Simulation summary

compound & space group & functional & result \\
\hline
hexagonal Bi2FeSc6 & #189 & r2SCAN with spin–orbit coupling & orbital contribution to the Fe magnetic moment with spins oriented along the c axis 0.049 Bohr magnetons; orbital moment μ_L of Fe for spins parallel to the a axis 0.047 Bohr magnetons \\
monoclinic CrSc2Rb3S6 & #12 & r2SCAN with spin–orbit coupling & μ_orb of Cr (spins ∥ [103]) -0.019 Bohr magnetons; orbital moment μ_L of Cr for spins parallel to the a axis -0.018 Bohr magnetons \\
Ti2Mn2IrPtAl2 & P-4m2 & r2SCAN with spin–orbit coupling & orbital moment μ_L of Ir for spins parallel to the a axis 0.007 Bohr magnetons \\
tetragonal Cu4Rh2Sr & #139 & r2SCAN with spin–orbit coupling & orbital contribution to the Rh magnetic moment with spins oriented along the c axis 0.035 Bohr magnetons; orbital moment μ_L of Rh for spins parallel to the a axis 0.071 Bohr magnetons \\
monoclinic GeVF5 & #15 & r2SCAN with spin–orbit coupling & m_L(V) with the spin axis along [1 0 −0.16] -0.043 Bohr magnetons; m_L(V) with the spin axis along [0.38 0 1] -0.035 Bohr magnetons \\
orthorhombic VBaF4 & #63 & r2SCAN with spin–orbit coupling & m_L(V) with the spin axis along [−0.41 1 0] -0.025 Bohr magnetons \\
rhombohedral CrAuTe2 & #166 & r2SCAN with spin–orbit coupling & orbital contribution to the Te magnetic moment with spins oriented along the c axis 0.025 Bohr magnetons; orbital moment μ_L of Cr for spins parallel to the a axis 0.001 Bohr magnetons; orbital moment μ_L of Te for spins parallel to the a axis 0.008 Bohr magnetons \\
tetragonal Mn2La3Si2N3 & #139 & r2SCAN with spin–orbit coupling & orbital moment μ_L of Mn for spins parallel to the a axis 0.018 Bohr magnetons; m_L(Mn) with the spin axis along [0 1 0.16] 0.018 Bohr magnetons \\
NiPd9Pt2 & P4/mmm & r2SCAN with spin–orbit coupling & orbital contribution to the Pt magnetic moment with spins oriented along the c axis 0.150 Bohr magnetons; orbital moment μ_L of Pt for spins parallel to the a axis 0.182 Bohr magnetons \\
tetragonal Zn3IrNi12 & #123 & r2SCAN with spin–orbit coupling & orbital contribution to the Ir magnetic moment with spins oriented along the c axis 0.096 Bohr magnetons; orbital moment μ_L of Ir for spins parallel to the a axis 0.131 Bohr magnetons \\
orthorhombic CoZr3 & #63 & r2SCAN with spin–orbit coupling & Co orbital moment for magnetization along the b axis 0.038 Bohr magnetons \\
tetragonal PtRh5Ni2 & #139 & r2SCAN with spin–orbit coupling & orbital contribution to the Ni magnetic moment with spins oriented along the c axis 0.041 Bohr magnetons; orbital contribution to the Pt magnetic moment with spins oriented along the c axis 0.068 Bohr magnetons; orbital moment μ_L of Pt for spins parallel to the a axis 0.048 Bohr magnetons \\
Sc4CoPd2 & R-3m & r2SCAN with spin–orbit coupling & m_L(Co) with the spin axis along [0.50 1 0.27] 0.048 Bohr magnetons; orbital moment μ_L of Co for spins parallel to the a axis 0.048 Bohr magnetons \\
MnAgZn2 & P4/mmm & r2SCAN with spin–orbit coupling & orbital contribution to the Mn magnetic moment with spins oriented along the c axis 0.006 Bohr magnetons; orbital moment μ_L of Mn for spins parallel to the a axis 0.008 Bohr magnetons \\
tetragonal Ni3MnY2As4 & #115 & r2SCAN with spin–orbit coupling & orbital contribution to the Mn magnetic moment with spins oriented along the c axis 0.017 Bohr magnetons; orbital moment μ_L of Mn for spins parallel to the a axis 0.023 Bohr magnetons \\
orthorhombic CoMn2B2 & #65 & r2SCAN with spin–orbit coupling & orbital moment μ_L of Mn for spins parallel to the a axis 0.011 Bohr magnetons; orbital moment μ_L of B for spins parallel to the a axis -0.002 Bohr magnetons; orbital contribution to the Mn magnetic moment with spins oriented along the c axis 0.016 Bohr magnetons; orbital contribution to the B magnetic moment with spins oriented along the c axis -0.002 Bohr magnetons \\